DFT results

Formula & Symmetry & System & Theory & Result \\
\hline
ordered In0.5Ga0.5As & P3m1 & +0.8% biaxial strain in the (10-10) plane & DFT (r2SCAN) & energy relative to the unstrained cell 1.311 meV/atom; mean in-plane stress, positive in tension 1.002 GPa \\
CsSn2Br5 & I4/mcm & -1.5% uniaxial strain along [110] & DFT (PBEsol) & energy relative to the unstrained cell 0.821 meV/atom; uniaxial stress, positive in tension -0.510 GPa \\
Ba3In2O6 & I4/mmm & -2.4% biaxial strain in the (001) plane & SCAN & energy relative to the unstrained cell 16.02 meV/atom; mean in-plane stress, positive in tension -5.936 GPa \\
VPd2 & Immm & -1% biaxial strain in the (010) plane & PET-MAD-S 1.6 (machine-learned potential) & energy relative to the unstrained cell 1.666 meV/atom; mean in-plane stress, positive in tension -1.920 GPa \\
ordered Sn0.25Ge0.75O2 & C2/m & +2% uniaxial strain along [100] & rigid-ion Morse (force field) & energy relative to the unstrained cell 3.541 meV/atom; uniaxial stress, positive in tension 5.691 GPa \\
Co3CuNi4 & Cm & -1.5% biaxial strain in the (001) plane & EAM (force field) & energy relative to the unstrained cell 5.428 meV/atom; mean in-plane stress, positive in tension -5.342 GPa \\
Ta2TiMoSi4 & Pmm2 & +1% uniaxial strain along [010] & SevenNet-l3i5 (machine-learned potential) & energy relative to the unstrained cell 0.636 meV/atom; uniaxial stress, positive in tension 1.333 GPa \\
Ba2HfO4 & I4/mmm & -0.5% biaxial strain in the (110) plane & MACE-MPA-0 (machine-learned potential) & energy relative to the unstrained cell 0.592 meV/atom; mean in-plane stress, positive in tension -1.127 GPa \\
Ge2TeSe & P4/mmm & +1% uniaxial strain along [110], other dimensions held & SCAN+rVV10 & energy relative to the unstrained cell 1.061 meV/atom; uniaxial stress, positive in tension 1.742 GPa \\
scheelite-type LuVO4 & I41/a & +0.8% biaxial strain in the (001) plane & PET-OMAD-S+D3(BJ) (machine-learned potential) & energy relative to the unstrained cell 1.030 meV/atom; mean in-plane stress, positive in tension 1.741 GPa \\
SiO2 & P6_322 & -2.4% uniaxial strain along [0001] & non-SCC DFTB (tight binding) & energy relative to the unstrained cell 6.027 meV/atom; uniaxial stress, positive in tension -5.378 GPa \\
ordered SnSe0.5Te0.5 & Cm & +1% uniaxial strain along [100], other dimensions held & rev-vdW-DF2 & energy relative to the unstrained cell 0.461 meV/atom; uniaxial stress, positive in tension 0.519 GPa \\